DFT results

Within r²SCAN on r²SCAN+rVV10 geometries, a surface Ti atom (bonded to 5 N, and to N of the adsorbate; 0.1 Å below the adsorbate-free surface's top heavy atom; one of 2 alike) beside reacted NF3 (split into N (on N and Ti) and 3 × F (on Ti)) on bare (100) face of TiN (at a coverage of 0.86/nm²) (remark: other products may be lower) is found to have a ground-state partial charge on Ti from Bader analysis of 1.87 e, an atoms-in-molecules (AIM) charge on Ti with the core vacancy present and its charge counted of 1.50 e and an initial-state Ti 2p3/2 CLS range over like atoms (max − min) of 0.07 eV.
Within HSE06-D3(BJ)//r²SCAN+rVV10, the reaction AlMe3 → AlMe2* + Me* (AlMe3 = trimethylaluminium) at a full inhibitor layer of (dimethylamino)trimethylsilane (bound by SiMe3(NMe2) + H* → SiC3H9* + C2H7N; 2.7 per nm²), less one molecule per cell, on amorphous Al2O3 with 7.2 OH per nm² (1.11 nm² cell) (remark: not checked against measurements; one patch of a glass that a learned potential made; the slab has a lower form) is found to have a final-state energy with products adsorbed, relative to reactants at infinite separation of 0.07 eV.
Within RPBE//r²SCAN+rVV10, the reaction C6H15O3Si* + H2 → Si(nPr)(OMe)3 + H* at a full inhibitor layer of trimethoxy(propyl)silane (bound by Si(nPr)(OMe)3 → SiC6H15O3* + ½ H2; 1.9 per nm²) on bare Ru(0001) (1.57 nm² cell) (remark: r2SCAN+rVV10 missed its lab check on layers' densities and losses; a barrierless path may exist; a higher saddle may lie on the way; the reference surface relaxed to a lower form) is found to have an apparent activation energy relative to the separated reactants of 0.02 eV and a maximum barrier from a local minimum on the reaction path of 0.53 eV.
Within r2SCAN meta-GGA, an O atom (bonded to 2 In and 2 Zn; 3.90 Å from the defect) at interstitial H (charge -1; as a hydroxyl; nearest metals In at 2.6 Å, Zn at 2.6 Å, In at 2.7 Å, Zn at 2.7 Å and In at 2.8 Å) in amorphous InGaZnO_x (In/Ga/Zn molar ratio 5/1/6) (remark: such values missed their lab check; a learned potential made the glass; the structure isn't a minimum in HSE06; it may ionize in a larger cell; metals trap two of the electrons, and in HSE06 such forms are almost never as stable as charge +1) is found to have a ¹⁷O NMR quadrupolar coupling parameter C_Q of -2.53 MHz and a quadrupole asymmetry parameter η of 0.67.
Within harmonic transition-state theory on optB88-vdW//rev-vdW-DF2, the reaction Al(Me-amd)(C2H5)* → Al(C2H5)* + Me-amd* on Al-terminated θ-CuAl2(001) (Me-amd: N,N'-dimethylacetamidinate) (remark: the same calculation in rev-vdW-DF2 missed its lab check on barriers; the saddle has no imaginary mode on a rigid slab; DFT didn't follow the whole path) is found to have a log10(kf/s⁻¹) at 200 °C of 4.1, a log10(kf/s⁻¹) at 300 °C of 5.7, a log10(kf/s⁻¹) at 400 °C of 6.8 and a base-10 logarithm of the per-site reverse rate constant in s⁻¹ at 300 °C and unit coverages of 6.8.
Within CCSD(T)//ωB97X-D3(BJ), gaseous VCl3I (name: trichloroiodovanadium) (remark: not checked against measurements; a large triples correction) is found to have a vertical IP of 8.55 eV, an adiabatic ionisation energy of 8.56 eV and an adiabatic EA of 3.84 eV.
An H atom (of a hydroxyl; nearest O at 0.984 and 1.88 Å; its O has In at 2.24 Å (which has 6 O), In at 2.32 Å (3 O), In at 2.38 Å (6 O)) at interstitial H (charge -1; as a hydroxyl; nearest metals In at 2.4 Å, In at 2.5 Å, In at 2.6 Å, In at 2.9 Å and In at 3.1 Å) in amorphous In-Ga-Zn oxide (In:Ga:Zn = 10:1:1) was studied in LAK on r²SCAN geometries (remark: such values missed their lab check, which had only other elements; a learned potential made the glass; it may ionize in a larger cell; metals trap two of the electrons, and in HSE06 such forms are almost never as stable as charge +1), where its C_Q(²H) equals 0.243 MHz and its quadrupole asymmetry parameter η equals 0.04.
Within DFT-LDA, charge-compensated V-doped polar orthorhombic ZrO₂ (Pca2_1) with V on 12.5% and vacancies on 3.12% of the cation sites (cell and ions relaxed to zero stress, single Zr₂₇V₄O₆₄ SQS cell) is found to have a mean strain-clamped static permittivity, electronic plus ionic of 30.1, a clamped static relative permittivity along a (long axis) of 23.3, a static dielectric constant along b at fixed strain of 30.2 and an εc at fixed strain (static, polar axis) of 36.7.
Interstitial H next to interstitial O in 4H-SiC (P63mc) (4H polytype, charge -1, Cs symmetry, local vibrational mode: the 2nd highest of 4) was studied in r2SCAN meta-GGA (remark: the structure may be metastable in r2SCAN), where its vibrational frequency in the harmonic approximation equals 1451 cm⁻¹ and its harmonic wavenumber with deuterium substituted for the hydrogen atom of the defect equals 1071 cm⁻¹.
An O atom (bonded to 4 Al at 1.77 to 2.11 Å; 4.1 Å from the defect's centre; 4.5 Å into the amorphous Al2O3 from the interface) at an O vacancy (charge +2; 0.4 Å into the amorphous Al2O3 from the interface) in a stack of amorphous Al₂O₃ on an amorphous InGaZnO₄ substrate was studied in r²SCAN ΔSCF on HSE06 geometries (remark: atoms' shifts narrowly missed their lab check; one small model of the interface; includes a wider rearrangement of the stack; atoms move off their sites), where its O 1s core-level shift relative to the same atom in the defect-free structure equals 1.49 eV.
Within DFT (PBEsol), a 2-atom Al cluster on θ-TaN(0001), with a full layer of NH in the places of the next N (lowest flat-lying form) (remark: an idealized termination) is found to have a shortest intracluster Al–Al distance of 2.89 Å, a minimum distance to surface N atoms of 1.91 Å, an overall charge state of the cluster from Bader charge analysis of 3.00 e, a Hirshfeld net spin population N↑ − N↓ of the cluster of 0.0 Bohr magnetons and a cluster/support interaction energy with the isolated cluster kept at its adsorbed geometry (positive for attraction) of 5.24 eV.
the reaction Ti(CH3CH(CH3)O)(CH3C(CH3)O)* → Ti(CH3CH(CH3)O)* + CH3C(CH3)O* on Al-terminated Al3Ti(110) was studied in RPBE//rev-vdW-DF2 (remark: the program warned about an electronic state; the saddle has no imaginary mode on a rigid slab), where its activation energy from the adsorbed reactant equals 1.27 eV.